{"formula": "SF6 adsorbed on the α-cristobalite SiO2 (101) surface (4.9 single silanols nm⁻²)", "case": "molecularly adsorbed at 0.61 per nm²", "xc": "r2SCAN+rVV10", "net Bader charge on the adsorbate [e]": -0.02, "vacuum level shift on adsorption [eV]": -0.02}
{"formula": "HNEt2 adsorbed on Ru(0001), with a quarter layer of O in hcp hollows (2×2)", "case": "molecularly adsorbed at 0.99 per nm²", "xc": "r2SCAN+rVV10", "net Bader charge on the adsorbate [e]": 0.15, "work function change on adsorption [eV]": -1.13}
{"formula": "Mo(C6H6)(CO)2 adsorbed on Mo(110) with an O precoverage of 11.4 nm⁻²", "case": "A = 1.75 nm²", "xc": "rev-vdW-DF2", "remark": "the layer rearranges into a higher form than its reference, and a lower one may exist; the layer has a lower arrangement that the search missed", "net Bader charge on the adsorbate [e]": -1.13, "work function change on adsorption [eV]": -0.99, "highest harmonic wavenumber of the adsorbate [cm-1]": 3129}